Calculated properties

We ran PBE+U on Co₄BiB₃O₁₀ [Cm] and found that its E_f is -1.97 eV per atom. We ran r²SCAN on KLiH₂Se₂ [P4̄m2] (remark: doubtful) and found that its hole conductivity effective mass (directional harmonic mean) is 1.047 m_e. We ran GGA-PBEsol on ScInO₃ [Cc] and found that its mean atomic volume is 11.8 Å^3/atom. We ran SevenNet-l3i5 (machine-learned potential) on Pb₄SSe₃ [P4/mmm] and found that its E_f is -0.56 eV per atom. We ran GGA-PBEsol on In₃Ga₂Sb₅ [R3m] ((0001) plane strained biaxially by +0.75%) and found that its perpendicular strain ε⊥ along the (0001) normal is -0.441 %. We ran PBE+D3 on KAgAlF₅ [Pmmm] ([001], [100] shear strain component = +3.38%) and found that its average electron effective mass is 0.68 m_e. When VSn₃S₆Se₂ [P2/m] ((001) plane strained biaxially by +1.6%) is calculated with LDA, the theoretical VBM–CBM gap is 0.00 eV. We ran PET-OMAD-S (machine-learned potential) on HfTiCN [P4/mmm] (at the lattice parameters of HfZrCN) (remark: without LO-TO splitting) and found that its maximum zone-center phonon frequency (no LO-TO splitting) is 586 cm⁻¹. When ScAlN₂ [P3m1] is calculated with PET-OMAD-S (machine-learned potential), the E_f is -1.55 eV per atom. We ran GGA-PBEsol on CoAgAl2 [P4/mmm] (-1% biaxial strain in the (001) plane) and found that its unit-cell edge length a is 2.821 Å, its c lattice constant is 6.821 Å, its calculated density is 6.752 g/cm3, its mean nearest-neighbour distance is 2.538 Å, its minimum first-shell distance around Co is 2.443 Å and its longest Co–X distance (X = first-shell neighbor) is 2.443 Å. We ran GGA-PBE on GeBiSbS₄ [I4̄m2] and found that its E_f is -0.17 eV per atom. We ran HSE on Na₂PtO₂ [Immm] (+0.5% [001] uniaxial strain) and found that its theoretical min. direct gap is 3.299 eV.